Task: estimate the r2SCAN+rVV10 result for Cu5Sn2Te7 [C2].
Answer: g(E$_F$) 0.28 per eV per atom

Task: estimate the r2SCAN+rVV10 result for La$_5$BiSb$_4$ [Immm, #71].
Answer: g(E$_F$) 0.075 per eV per atom

Task: estimate the r²SCAN result for Ti$_2$Rh$_4$Zn$_3$ [P$\bar{3}$m1, #164].
Answer: g(E$_F$) 0.41 per eV per atom

Q: What does r²SCAN give for Ir$_2$Pt [P$\bar{3}$m1, #164]?
A: The g(E$_F$) is 1.11 per eV per atom.